Calculated properties

Within r2SCAN on HSE06 geometries, a defect pair of Mg substituting for Si and a F interstitial defect in 4H-SiC (P6₃mc) (4H polytype, charge 0, spin 1/2, on the quasi-cubic site of Si, about Cs symmetry, nucleus: C with 4 Si at 1.86 to 1.89 Å, 2.92 Å from the atom with the most spin, mean of 2 alike) (remark: in a test radical the isotropic part was over 25% off the all-electron value) is found to have an A_iso(¹³C) of 6.55 MHz and an anisotropic ¹³C HFC A_aniso (A∥ = A_iso + 2A_aniso) of 2.54 MHz.
A defect pair of B at a substitutional site and O at a substitutional site in cubic diamond (C) (charge -2, spin 1/2, about C1 symmetry, nucleus: C with 3 C at 1.45 to 1.47 Å, 2.95 Å from the atom with the most spin) was studied in DD-PBE0 on HSE06 geometries, where its A_iso(¹³C) equals 53.6 MHz, its anisotropic ¹³C HFC A_aniso (A∥ = A_iso + 2A_aniso) equals 16.7 MHz and its atomic spin population (Voronoi partitioning) equals 0.137 electrons.